DFT results

LDA predicts that an ultrathin sheet of WVSe4 (fixed MoWSe4 cell) has a magnetic moment of 0.00 μB/atom.
PBE predicts that Co2MoB3 [Pmc21, no. 26] has a magnetic moment of 0.17 μB/atom.